{"compound": "vacancy-ordered double perovskite Cs2HfBr6", "system": "initial space group I4/m", "method": "r2SCANh", "computed lowest direct band-gap energy E_dir [eV]": 4.378}
{"compound": "AuAg", "space_group": "P4/nmm", "method": "WC", "density of electronic states g(E) within roughly 0.2 eV on either side of the Fermi level [states/eV per atom]": 0.303, "average Fermi velocity [10⁵ m/s]": 11.16}
{"compound": "ScAgZnAl", "space_group": "F-43m", "system": "+2% biaxial strain in the (001) plane", "method": "r²SCAN", "average volume per atom [Å^3/atom]": 17.1}
{"compound": "In2SeBrCl3", "space_group": "#42", "method": "PBEsol", "effective mass of electrons [m_0]": 0.75}